Computed values

Within r²SCAN, Co2GeRe in Fm-3m, #225 is found to have a density of states within about 0.2 eV of the Fermi level of 0.346 states/eV per atom, a mean Fermi velocity of 5.151 10⁵ m/s, a spin polarisation near the Fermi level of 73.69 % and a largest spin moment on one atom of 1.782 μB.

Mg3Rh4Ti in P4/mmm, #123 (+2.4% [001] uniaxial strain) was studied in r²SCAN, where its density of states within about 0.2 eV of the Fermi level equals 0.364 states/eV per atom and its uniaxial stress, positive in tension equals 3.567 GPa.

Within PBEsol+SOC, Al6MoW2 in C222, #21 (at 6 GPa) is found to have a density of states within about 0.2 eV of the Fermi level of 0.648 states/eV per atom.

Within HSE06, CuGe in Immm, #71 is found to have a density of states within about 0.2 eV of the Fermi level of 0.240 states/eV per atom and a mean Fermi velocity of 10.56 10⁵ m/s.

Within mBEEF, Pt3Te2 in R32 is found to have a density of states within about 0.2 eV of the Fermi level of 0.291 states/eV per atom.

BaAg2Ge3 in P6/mmm (on the lattice of BaAg2Sn3) was studied in v2-sregTM, where its density of states within about 0.2 eV of the Fermi level equals 0.459 states/eV per atom.

Within r2SCAN-L, TiMo5Ge2 in P-4m2 (at 8 GPa) is found to have a density of states within about 0.2 eV of the Fermi level of 0.457 states/eV per atom.

Within PBEsol, Bi2PrZn3 in P-3m1, #164 (at the lattice parameters of Li3PrBi2) is found to have a density of states within about 0.2 eV of the Fermi level of 1.524 states/eV per atom, a spin polarisation near the Fermi level of 70.07 % and a largest spin moment on one atom of 2.031 μB.

Within MGGAC, AuIr5 in Cmmm, #65 is found to have a density of states within about 0.2 eV of the Fermi level of 1.238 states/eV per atom.

Within r²SCAN, Sb2ZnZr6 in P-62m, #189 (at 2 GPa) is found to have a density of states within about 0.2 eV of the Fermi level of 0.531 states/eV per atom.

Cr2Ta5V in I4/mmm, #139 (+4.5% isotropic strain within the (110) plane) was studied in AM05, where its density of states within about 0.2 eV of the Fermi level equals 1.222 states/eV per atom.

Within LAK, S6TiW2 in P-6m2, #187 is found to have a density of states within about 0.2 eV of the Fermi level of 0.182 states/eV per atom.

Ca2WInO6 in Fm-3m (at 4 GPa) was studied in TM (remark: doubtful: the average over energy may be far from the value at the Fermi level itself, and can even change the other way), where its density of states within about 0.2 eV of the Fermi level equals 0.709 states/eV per atom.

Within WC, Al4Co3Ni in P4/mmm, #123 is found to have a density of states within about 0.2 eV of the Fermi level of 0.586 states/eV per atom.

Mo2N2SiV in P4mm, #99 was studied in LDA, where its density of states within about 0.2 eV of the Fermi level equals 0.628 states/eV per atom.

Hf6AlGaN2 in Amm2 (-0.8% uniaxial strain along [001]) was studied in BEEF-vdW, where its density of states within about 0.2 eV of the Fermi level equals 0.488 states/eV per atom, its energy relative to the unstrained cell equals 0.602 meV/atom and its uniaxial stress, positive in tension equals -1.440 GPa.